Computed values

At the Hartree-Fock level, Pb3MgTe2SSe (space group P1) (remark: doubtful: it includes the strain energy of another functional's geometry) shows an excess enthalpy over a mechanical mixture of Cm MgPb3S3Se and Cm MgPb3Te3Se of 42.98 meV per atom.